Within optB88-vdW//rev-vdW-DF2, the CH3NH2* → CH3* + NH2* step on ruthenium/silicon-terminated CsCl-type RuSi(110) (remark: the same calculation in rev-vdW-DF2 missed its lab check) is found to have an activation barrier from the adsorbed reactant of 2.35 eV and an energy of the transition state relative to the gas-phase reactant of 1.19 eV.